Computed values

- monoclinic Ba3In4Ge2 (barium indium germanide) (C2/m), (010) slab, 9.5 Å thick layer: HSE density of states within about 0.2 eV of the Fermi level 0.440 states/eV per atom